HfO2 (space group Pca21), Y on Hf's site next to interstitial H, charge -1, spin 1/2, about C1 symmetry, nucleus: Hf with 7 O at 2.03 to 2.26 Å, 4.35 Å from the atom with the most spin by PBEsol on HSE06 geometries (remark: this charge is never the stable one; the electron may be partly the host's own; the isotropic part lacks core polarization) -> A$_{iso}$(¹⁷⁷Hf) 21.3 MHz, dipolar ¹⁷⁷Hf hyperfine coupling constant T (A∥ = a$_{iso}$ + 2T) 1.05 MHz